DFT results

[PBEsol] C₂CsLuO₆ (C2/c), pressure: 10 GPa (remark: doubtful): m_h* (harmonic average over directions) = 3.011 m0
[PBE] CuPt-ordered GaP₀.₅As₀.₅ (R3m): m_h* (harmonic average over directions) = 0.146 m0
[r2SCAN] CuLiS (P4̄2m): m_h* (harmonic average over directions) = 0.470 m0, Voigt–Reuss–Hill shear modulus = 36.63 GPa, Hill-averaged Young's modulus = 93.80 GPa, highest Gamma-point phonon wavenumber of the calculated cell = 454.3 1/cm, energy relative to the F4̄3m ordering = 15.38 meV atom⁻¹
[TPSS] ordered AlP₀.₂₅As₀.₇₅ (Pmm2) (remark: doubtful): m_h* (harmonic average over directions) = 0.307 m0
[rev-vdW-DF2] ScBN2 (P3m1): m_h* (harmonic average over directions) = 1.113 m0
[rev-vdW-DF2] MgO₄SnZn₂ (Cm), uniaxial [001] strain of +4.5%, laterally clamped (remark: doubtful): m_h* (harmonic average over directions) = 1.587 m0
[PBEsol] manganese silicon nitride (Pna2₁), +1% (010) biaxial strain, out-of-plane dimension fixed: m_h* (harmonic average over directions) = 1.246 m0, highest spin moment of any atom = 3.947 μB, energy relative to the unstrained structure = 2.750 meV atom⁻¹, mean in-plane stress σ_∥ (positive = tensile) = 4.318 GPa
[PBEsol] ordered Ge₀.₀₆₂₅Si₀.₉₃₇₅ (Amm2), +1.5% biaxial strain parallel to (010): m_h* (harmonic average over directions) = 0.211 m0, energy relative to the unstrained structure = 5.744 meV atom⁻¹, mean in-plane stress σ_∥ (positive = tensile) = 2.974 GPa